First-principles data

| Compound | Space group | System | Theory | Result |
|---|---|---|---|---|
| Br2Cl3F3 | Cm, No. 8 | ε_biax = +2.25% in the (001) plane, all other strains zero | PBE+D3(BJ) | mean nearest-neighbor separation 2.090 Å; smallest first-neighbour distance of bromine 1.854 Å; largest Br–ligand distance in the first coordination shell 2.576 Å |
| lead hafnium tin oxide (Pb2HfSnO6) | P4mm, No. 99 | in the unit cell of Pb2TiSnO6 | PBEsol | mean nearest-neighbor separation 2.104 Å; average distance from the Hf site to its 6 nearest neighbors 2.027 Å |
| niobium tungsten vanadium oxide (Nb2WVO8) | Cmm2, No. 35 | ε_biax = -4.5% in the (001) plane, all other strains zero | r²SCAN | mean nearest-neighbor separation 1.901 Å; smallest first-neighbour distance of tungsten 1.891 Å; largest W–ligand distance in the first coordination shell 2.041 Å |
| LaYPt4Si4 | Cmmm | +1% uniaxial strain along [100], other dimensions held | r²SCAN | mean nearest-neighbor separation 2.590 Å; smallest first-neighbour distance of platinum 2.411 Å; largest Pt–ligand distance in the first coordination shell 2.750 Å |
| intermetallic NbMoPt6 | P-6m2, No. 187 | in the unit cell of NbMoCo6 | r²SCAN | mean nearest-neighbor separation 2.501 Å; average distance from the Pt site to its 12 nearest neighbors 2.528 Å |
| intermetallic FeCoNi | P2/m, No. 10 | under uniaxial strain of +1.6% in the [001] direction, other dimensions fixed | PBE | mean nearest-neighbor separation 2.503 Å; smallest first-neighbour distance of iron 2.502 Å; largest Fe–ligand distance in the first coordination shell 2.608 Å |
| Sn3MgO4 | - | sheet, +1.5% biaxial strain in its plane | PBEsol | mean nearest-neighbor separation 2.103 Å; vertical distance between the top and bottom atoms 2.321 Å; largest Sn–ligand distance in the first coordination shell 2.261 Å |
| CGe7 | P-43m, No. 215 | ε_biax = +3% in the (001) plane, all other strains zero | PBEsol | mean nearest-neighbor separation 2.273 Å; smallest first-neighbour distance of carbon 2.147 Å; largest C–ligand distance in the first coordination shell 2.147 Å |
| GaVS4 | Cmcm | +1.6% biaxial strain in the (001) plane, other dimensions held | PBEsol | mean nearest-neighbor separation 2.186 Å; smallest first-neighbour distance of vanadium 2.071 Å; largest V–ligand distance in the first coordination shell 2.242 Å |
| intermetallic Ag3Cu3Sn2 | Pmm2, No. 25 | ε_biax = -1.5% in the (100) plane, all other strains zero | PBEsol | mean nearest-neighbor separation 2.712 Å; smallest first-neighbour distance of tin 2.685 Å; largest Sn–ligand distance in the first coordination shell 2.950 Å |
| La2YLuO6 | Pm | +1.6% biaxial strain in the (100) plane, other dimensions held | PBE | mean nearest-neighbor separation 2.291 Å; smallest first-neighbour distance of lutetium 2.215 Å; largest Lu–ligand distance in the first coordination shell 2.757 Å |
| magnesium cadmium zinc telluride (MgCd2ZnTe4) | Cm, No. 8 | under uniaxial strain of +1% in the [001] direction, other dimensions fixed | PBE | mean nearest-neighbor separation 2.770 Å; smallest first-neighbour distance of zinc 2.687 Å; largest Zn–ligand distance in the first coordination shell 2.742 Å |
| ZrWSi4 | F222 | on the lattice of TiWSi4 | PBE | mean nearest-neighbor separation 2.513 Å; average distance from the Zr site to its 14 nearest neighbors 2.823 Å |
| Br4P4V5 | Cm, No. 8 | ε_biax = +2% in the (001) plane, all other strains zero | PBE | mean nearest-neighbor separation 2.404 Å; smallest first-neighbour distance of phosphorus 2.267 Å; largest P–ligand distance in the first coordination shell 2.626 Å |
| ClMg2N | R-3m, No. 166 | [11-20], [1-100] shear strain component = +1.5% | PBEsol | mean nearest-neighbor separation 2.281 Å; smallest first-neighbour distance of magnesium 2.134 Å; largest Mg–ligand distance in the first coordination shell 2.158 Å |
| Ni2AlSe2 | I4/mmm | on the lattice of Ni2TlSe2 | PBE | mean nearest-neighbor separation 2.599 Å; average distance from the Al site to its 8 nearest neighbors 3.403 Å |